Computed values

BaSrHgGe (space group F-43m, #216), constrained to the BaSrHgSn lattice by BEEF-vdW -> Voigt–Reuss–Hill shear modulus 14.07 GPa, isotropic Young's modulus in the Voigt–Reuss–Hill (VRH) scheme 33.71 GPa, elastic stiffness coefficient c11 45.52 GPa, elastic stiffness coefficient c12 5.12 GPa, elastic stiffness coefficient c44 11.01 GPa, isotropic Poisson ratio (VRH) 0.198
Y6GeTe3Se2 (space group C2/m, #12) by DFT-LDA -> density of states within about 0.4 eV of the Fermi energy 0.407 states/eV per atom
LaYAl2O6 (space group P-3m1, #164) by MACE-MPA-0 (machine-learned potential) -> enthalpy of formation -3.3 eV/atom
Cd2Zn3S3Te2 (space group R3m, #160) by HSE06 hybrid DFT -> density 4.984 g/cm³, average nearest-neighbour interatomic distance 2.468 Å, a-axis lattice constant 4.176 Å, unit-cell edge length c 51.12 Å, mean radius of the first coordination shell around the cadmium site 2.554 Å